Computed values

| compound | symmetry | method | density of states within about 0.2 eV of the Fermi level [states/eV per atom] | shear modulus (Hill average) [GPa] | Young's modulus (Hill average) [GPa] | elastic constant C11 [GPa] | elastic constant C12 [GPa] | elastic constant C13 [GPa] |
|---|---|---|---|---|---|---|---|---|
| Zr8MgAl | P4/m | DFT-PBEsol | 1.009 | 39.25 | 103.0 | 136.7 | 55.09 | 80.59 |